* amorphous-phase InGaZnO$_{4}$, In atom (bonded to 6 O; 3.92 Å from the defect) at an O vacancy holding one H (charge +1; as H on metal; the missing O was bonded to 1 In and 2 Ga; nearest metals Ga at 1.9 Å, Ga at 2.1 Å, In at 2.3 Å, Zn at 2.8 Å and Zn at 3.1 Å): LAK on r2SCAN geometries (remark: such values missed their lab check, which had only other elements; a learned potential made the glass; includes a lasting rearrangement of the glass; the sign means little, as η is near 1) ¹¹⁵In nuclear quadrupole coupling constant (C_Q) -122 MHz